Computed values

When NiAs-type TiSe [P63/mmc] (+1% biaxial strain in the (11-20) plane) is calculated with HISS, the frequency of the lowest Γ-point optical mode (negative values denote imaginary frequencies) is 176.1 cm^-1.

We ran PET-OMAD-S (machine-learned potential) on monoclinic AsBi₂Cd₃Sb₃Sn₃ [No. 8] and found that its volume is 34.0 Å³ per atom.

We ran GGA-PBEsol on IrIn2 [Fm-3m] and found that its elastic constant C44 is 36.71 GPa, its isotropic Poisson ratio (VRH) is 0.368, its longitudinal sound speed in the polycrystalline material is 3.909 km s⁻¹, its polycrystalline transverse sound velocity is 1.789 km s⁻¹ and its θD from elastic constants is 217.3 K.

When tetragonal PdSb₃Zr₂ [No. 115] (biaxial ε∥ = -1.5%, (001) plane) is calculated with r2SCAN meta-GGA (remark: without LO-TO splitting), the highest optical phonon frequency at Γ is 198 cm^-1.